Calculations on Mo2Si in I4/mcm, #140 with r2SCAN yield a net transport spin polarization along the majority-spin direction of 0.00 %, a smallest principal plasma frequency of 4.01 eV, an intraband plasma frequency maximised over crystal directions of 6.10 eV, a bulk resistivity times mean free path, ρ_0λ of 9.9 10⁻¹⁶ Ω m², a ρλ along the best axis of 6.3 10⁻¹⁶ Ω m² and a resistivity scaling figure of merit ρ_0 × λ (worst axis) of 13.9 10⁻¹⁶ Ω m². Calculations on Y6Bi5Te7 in Pmm2 with r²SCAN+rVV10 yield a net transport spin polarization along the majority-spin direction of 0.00 %, an RMS Fermi velocity v_F,rms of 14.26 10⁵ m/s, a smallest principal plasma frequency of 0.79 eV, a bulk resistivity times mean free path, ρ_0λ of 30.3 10⁻¹⁶ Ω m², a ρλ along the best axis of 20.2 10⁻¹⁶ Ω m² and a resistivity scaling figure of merit ρ_0 × λ (worst axis) of 962.6 10⁻¹⁶ Ω m². With r2SCAN, we obtain for LaZnSb2 in P2_1/c, #14 a net transport spin polarization along the majority-spin direction of 0.00 %, a smallest principal plasma frequency of 1.09 eV, a maximum ω_p along any direction with the r2SCAN meta-GGA of 4.93 eV, a bulk resistivity times mean free path, ρ_0λ of 40.2 10⁻¹⁶ Ω m², a ρλ along the best axis of 18.4 10⁻¹⁶ Ω m² and a resistivity scaling figure of merit ρ_0 × λ (worst axis) of 119.6 10⁻¹⁶ Ω m². Calculations on Ir2Sn3 in P-3m1, #164 with r2SCAN yield a net transport spin polarization along the majority-spin direction of 0.00 %, a smallest principal plasma frequency of 3.39 eV, an intraband plasma frequency maximised over crystal directions of 4.79 eV, a bulk resistivity times mean free path, ρ_0λ of 20.8 10⁻¹⁶ Ω m², a ρλ along the best axis of 17.9 10⁻¹⁶ Ω m² and a resistivity scaling figure of merit ρ_0 × λ (worst axis) of 30.9 10⁻¹⁶ Ω m². With r2SCAN, we obtain for Pt2GaSn in P6_3/mmc, #194 a net transport spin polarization along the majority-spin direction of 0.00 %, a smallest principal plasma frequency of 4.46 eV, an intraband plasma frequency maximised over crystal directions of 6.41 eV, a bulk resistivity times mean free path, ρ_0λ of 13.5 10⁻¹⁶ Ω m², a ρλ along the best axis of 11.5 10⁻¹⁶ Ω m² and a resistivity scaling figure of merit ρ_0 × λ (worst axis) of 20.8 10⁻¹⁶ Ω m². With r²SCAN+rVV10, we obtain for NaW3Te3 in P6_3/m, #176 a net transport spin polarization along the majority-spin direction of 0.00 %, an RMS Fermi velocity v_F,rms of 4.02 10⁵ m/s, a smallest principal plasma frequency of 0.20 eV, a bulk resistivity times mean free path, ρ_0λ of 105.2 10⁻¹⁶ Ω m², a ρλ along the best axis of 36.6 10⁻¹⁶ Ω m² and an a-axis plasma frequency of 0.20 eV. Calculations on CaInTe2 in P-3m1, #164 with r2SCAN yield a net transport spin polarization along the majority-spin direction of 0.00 %, a smallest principal plasma frequency of 0.23 eV, an intraband plasma frequency maximised over crystal directions of 2.51 eV, a bulk resistivity times mean free path, ρ_0λ of 61.2 10⁻¹⁶ Ω m², a ρλ along the best axis of 41.1 10⁻¹⁶ Ω m² and an RMS Fermi velocity v_F,rms of 4.07 10⁵ m/s. With r2SCAN, we obtain for Ti3O in R-3c, #167 a net transport spin polarization along the majority-spin direction of 0.00 %, a smallest principal plasma frequency of 1.72 eV, an intraband plasma frequency maximised over crystal directions of 2.48 eV, a bulk resistivity times mean free path, ρ_0λ of 28.6 10⁻¹⁶ Ω m², a ρλ along the best axis of 17.6 10⁻¹⁶ Ω m² and a resistivity scaling figure of merit ρ_0 × λ (worst axis) of 41.6 10⁻¹⁶ Ω m². Calculations on CaIn3N4 in P-43m, #215 with r²SCAN+rVV10 yield a net transport spin polarization along the majority-spin direction of -100 %, an RMS Fermi velocity v_F,rms of 0.66 10⁵ m/s, a smallest principal plasma frequency of 0.98 eV, a bulk resistivity times mean free path, ρ_0λ of 41.4 10⁻¹⁶ Ω m², a ρλ along the best axis of 41.4 10⁻¹⁶ Ω m² and a resistivity scaling figure of merit ρ_0 × λ (worst axis) of 41.4 10⁻¹⁶ Ω m². Calculations on ScTiCu3 in I4mm, #107 with r2SCAN yield a net transport spin polarization along the majority-spin direction of -56 %, a smallest principal plasma frequency of 3.30 eV, an intraband plasma frequency maximised over crystal directions of 3.70 eV, a bulk resistivity times mean free path, ρ_0λ of 15.0 10⁻¹⁶ Ω m², a ρλ along the best axis of 14.1 10⁻¹⁶ Ω m² and a resistivity scaling figure of merit ρ_0 × λ (worst axis) of 17.3 10⁻¹⁶ Ω m². With r²SCAN+rVV10, we obtain for Rb4Pd in P-3m1 a net transport spin polarization along the majority-spin direction of 0.00 %, an RMS Fermi velocity v_F,rms of 6.16 10⁵ m/s, a smallest principal plasma frequency of 1.40 eV, a bulk resistivity times mean free path, ρ_0λ of 30.0 10⁻¹⁶ Ω m², a ρλ along the best axis of 21.4 10⁻¹⁶ Ω m² and a resistivity scaling figure of merit ρ_0 × λ (worst axis) of 147.5 10⁻¹⁶ Ω m². With r2SCAN, we obtain for Ba2MgNbO6 in Fm-3m, #225 a net transport spin polarization along the majority-spin direction of -100 %, a smallest principal plasma frequency of 1.83 eV, an intraband plasma frequency maximised over crystal directions of 1.83 eV, a bulk resistivity times mean free path, ρ_0λ of 30.3 10⁻¹⁶ Ω m², a ρλ along the best axis of 30.3 10⁻¹⁶ Ω m² and a resistivity scaling figure of merit ρ_0 × λ (worst axis) of 30.3 10⁻¹⁶ Ω m².